First-principles data

Crystal; Symmetry; Theory; Result; experiment
Sc3AsSe6; C2/c, #15; r2SCAN+rVV10; "D_calc 4.65 g/cm³; E_hull (compound itself excluded from the hull) 7 meV atom⁻¹; E_coh per atom 4.70 eV atom⁻¹"; -
TiTaMn2; Fm-3m, #225; DFT (r2SCAN); "D_calc 10.32 g/cm³; E_hull (compound itself excluded from the hull) 4 meV atom⁻¹; E_coh per atom 4.90 eV atom⁻¹; DOS(EF) 0.51 per eV per atom"; -
SrY2SnTe2; P-3m1, #164; DFT (r2SCAN); "D_calc 5.44 g/cm³; E_hull (compound itself excluded from the hull) 24 meV atom⁻¹; E_coh per atom 4.48 eV atom⁻¹; DOS(EF) 0.09 per eV per atom"; -
BaYbInF7; P2/c; DFT (r2SCAN); "D_calc 6.29 g/cm³; E_coh per atom 4.88 eV atom⁻¹; DOS(EF) 0.48 per eV per atom"; -
GaSnTaS5; P-3, #147; r2SCAN+rVV10; "D_calc 5.10 g/cm³; E_hull (compound itself excluded from the hull) 66 meV atom⁻¹; E_coh per atom 4.59 eV atom⁻¹; DOS(EF) 0.25 per eV per atom"; -
NbRuWTe6; Pmn21; r2SCAN+rVV10; "D_calc 8.12 g/cm³; E_hull (compound itself excluded from the hull) 35 meV atom⁻¹; E_coh per atom 4.42 eV atom⁻¹; DOS(EF) 0.32 per eV per atom"; -
Zn3HfPN5; Cm, #8; r2SCAN+rVV10; "D_calc 7.16 g/cm³; E_hull (compound itself excluded from the hull) 18 meV atom⁻¹; E_coh per atom 4.76 eV atom⁻¹"; -
LiInSe2; P-4m2, #115; DFT (r2SCAN); "D_calc 4.45 g/cm³; E_coh per atom 3.30 eV atom⁻¹"; LiInSe2 (orthorhombic, Pna21): density 4.47 g/cm³